{"compound": "AgMgGe2O6", "space_group": "C2/c", "method": "r2SCAN", "electron band mass [mₑ]": 12.00}
{"compound": "rhombohedral CaRuF₆", "space_group": "R3̄, No. 148", "method": "r2SCAN", "total magnetic moment per atom [μ_B/atom]": 0.2}
{"compound": "hexagonal TiCuSn", "space_group": "P6₃/mmc, No. 194", "method": "r2SCAN", "optical reflectivity R at 450 nm [%]": 45, "optical reflectivity R at 550 nm [%]": 41, "optical reflectivity R at 633 nm [%]": 44, "optical reflectivity R at 650 nm [%]": 44}
{"compound": "BaYAg10", "space_group": "Pmmm", "method": "r2SCAN", "C_abs/V of a small sphere in water (400–700 nm) [μm²/μm³]": 44, "C_abs/V of a small sphere in water (700–1350 nm) [μm²/μm³]": 3.6}
{"compound": "tetragonal CoRh₄CuGa₂", "space_group": "P4/mmm, No. 123", "method": "r2SCAN", "absorptive part of the interband relative permittivity at 0.5 eV": 40, "absorptive part of the interband relative permittivity at 0.75 eV": 30, "absorptive part of the interband relative permittivity at 1 eV": 28, "absorptive part of the interband relative permittivity at 1.25 eV": 29, "absorptive part of the interband relative permittivity at 1.5 eV": 31, "absorptive part of the interband relative permittivity at 2 eV": 25}
{"compound": "MnO(PO4)", "space_group": "C2/c", "method": "HSE06", "magnitude of the largest Mn magnetic moment within atomic spheres [μB]": 2.58, "magnitude of the largest O magnetic moment within atomic spheres [μB]": 0.83}
{"compound": "cubic In₇RhGeO₈", "space_group": "F4̄3m, No. 216", "method": "r2SCAN", "number of 5s electrons per indium atom in filled states": 0.9, "occupied In 5s band centre relative to the VBM [eV]": -4.08, "number of 5p electrons per indium atom in filled states": 1.1, "occupied In 5p band centre relative to the VBM [eV]": -2.96, "number of 4d electrons per rhodium atom in filled states": 8.5, "occupied Rh 4d band centre relative to the VBM [eV]": -1.27}
{"compound": "rhombohedral Sc₈C₃O₃N", "space_group": "R3̄m, No. 166", "method": "r2SCAN", "average Bader charge of Sc [e]": 1.72, "average Bader charge of C [e]": -2.20, "average Bader charge of O [e]": -1.52, "average Bader charge of N [e]": -1.90}
{"compound": "rhombohedral Mg₂NbMoO₆", "space_group": "R3, No. 146", "method": "r²SCAN+U", "electron effective mass in the ab plane [mₑ]": 8.5, "electron effective mass along c [mₑ]": 4.2}
{"compound": "orthorhombic Cs₂SiAs₂", "space_group": "Ibam, No. 72", "method": "r²SCAN+rVV10", "Vzz(Cs) [×10²¹ V/m²]": -6.49, "(Vxx − Vyy)/Vzz at the Cs site": 0.96, "Cs quadrupolar coupling magnitude [MHz]": 0.538, "highest nuclear quadrupole resonance frequency of cesium [MHz]": 0.104, "Vzz(Si) [×10²¹ V/m²]": 0.33, "(Vxx − Vyy)/Vzz at the Si site": 0.87}
{"compound": "tetragonal Ta₃Be₂", "space_group": "P4/mbm, No. 127", "method": "r2SCAN", "first-neighbor distance r(Be–Be) [Å]": 2.10, "Ta–Be nearest-neighbor distance [Å]": 2.53}
{"compound": "CsNaV2O6", "space_group": "C2/c", "method": "r²SCAN shifted to the HSE06 gap", "refractive index extrapolated to infinite wavelength": 1.80, "high-frequency relative permittivity": 3.23, "refractive index at a wavelength of 589 nm": 1.85, "optical anisotropy Δn in the long-wavelength limit": 0.106, "birefringence Δn at 589 nm": 0.110, "reciprocal dispersive power": 24}
{"compound": "tetragonal IrZn₈", "space_group": "I4/mmm, No. 139", "method": "r2SCAN", "formation enthalpy [eV per atom]": -0.1}
{"compound": "NaScSeS", "space_group": "R3m", "method": "r2SCAN", "B/G": 1.48, "longitudinal wave velocity [km s⁻¹]": 5.34, "shear-wave speed cs [km s⁻¹]": 3.18, "mean sound speed [km s⁻¹]": 3.52, "T_Debye [K]": 377, "amorphous limit of the lattice thermal conductivity [W/mK]": 0.84}
{"compound": "monoclinic Nd₂CoPtO₆", "space_group": "P2₁/c, No. 14", "method": "r²SCAN+U shifted to the HSE06 gap", "refractive index at 589 nm normal to the bc plane": 2.39, "nc(589 nm)": 2.41, "RI at 589 nm (along b)": 2.44}
{"compound": "monoclinic NaPH₂Se₂", "space_group": "C2/m, No. 12", "method": "r²SCAN+rVV10", "formation enthalpy [eV per atom]": -0.4}
{"compound": "Cd3PCl3", "space_group": "Pnma", "method": "r²SCAN+rVV10", "average Bader charge of Cd [e]": 0.91, "average Bader charge of P [e]": -0.74, "average Bader charge of Cl [e]": -0.67}
{"compound": "monoclinic Ba₆N₃Se", "space_group": "P2₁/m, No. 11", "method": "r²SCAN+rVV10", "average Bader charge of Ba [e]": 1.14, "average Bader charge of N [e]": -1.81, "average Bader charge of Se [e]": -1.45}
{"compound": "tetragonal La₂AgSi₂", "space_group": "P4/mbm, No. 127", "method": "r2SCAN", "Vzz(La) [×10²¹ V/m²]": 12.4, "(Vxx − Vyy)/Vzz at the La site": 0.16, "La quadrupolar coupling magnitude [MHz]": 61.6, "highest nuclear quadrupole resonance frequency of lanthanum [MHz]": 13.2, "Vzz(Ag) [×10²¹ V/m²]": 4.63, "(Vxx − Vyy)/Vzz at the Ag site": 0.00}
{"compound": "tetragonal BaIrZn₂Sn", "space_group": "P4/mmm, No. 123", "method": "r2SCAN", "calculated Eg [eV]": 0.0}
{"compound": "triclinic C₈H₂₄AsGaSi₂", "space_group": "P1̄, No. 2", "method": "r²SCAN+rVV10", "cell volume per atom [A^3/atom]": 10}
{"compound": "hexagonal Mn₄AuAlC₂", "space_group": "P6̄m2, No. 187", "method": "r2SCAN", "formation enthalpy [eV per atom]": -0.2}
{"compound": "orthorhombic Mn₃Al₂Ge", "space_group": "Cmmm, No. 65", "method": "r2SCAN", "Vzz(Al) [×10²¹ V/m²]": -1.32, "(Vxx − Vyy)/Vzz at the Al site": 0.07, "Al quadrupolar coupling magnitude [MHz]": 4.67, "highest nuclear quadrupole resonance frequency of aluminum [MHz]": 1.40, "Vzz(Ge) [×10²¹ V/m²]": -2.97, "(Vxx − Vyy)/Vzz at the Ge site": 0.31}
{"compound": "rhombohedral Ba₆IrPdAu₂", "space_group": "R3, No. 146", "method": "r2SCAN", "C11 [GPa]": 34.4, "C12 [GPa]": 19.0, "C13 [GPa]": 18.8, "C33 [GPa]": 35.2, "C44 [GPa]": 11.4, "C14 [GPa]": -0.7}